Formula & Space group & System & Functional & Remark & Result \\
\hline
hexagonal gallium mononitride & - & Li-vacancy pair (Li(Ga)–Vac(N)), charge 0, spin 1/2, about Cs symmetry, nucleus: Ga with 4 N at 1.93 to 1.99 Å, 5.27 Å from the atom with the most spin, mean of 2 alike & HSE & this charge is never the stable one & ⁶⁹Ga quadrupole coupling constant 15.0 MHz; electric field gradient asymmetry parameter 0.36; site spin magnetisation (Voronoi-cell integration) 0.004 electrons; l = 0 projected spin population in the atom's PAW sphere 0.001 electrons; p contribution to the site's PAW-sphere spin magnetisation 0.002 electrons; integrated d spin density inside the atomic PAW sphere 0.001 electrons \\
β-gallium sesquioxide & #12 & Zr-O pair (Zr(Ga)–Oᵢ), charge 0, spin 1/2, on the Ga site with 6 O at a mean 2.00 Å, about C1 symmetry, nucleus: Ga with 6 O at 1.86 to 2.18 Å, 3.35 Å from the atom with the most spin & r²SCAN on HSE06 geometries & this charge is never the stable one & ⁶⁹Ga quadrupole coupling constant -24.5 MHz; site spin magnetisation (Voronoi-cell integration) -0.002 electrons \\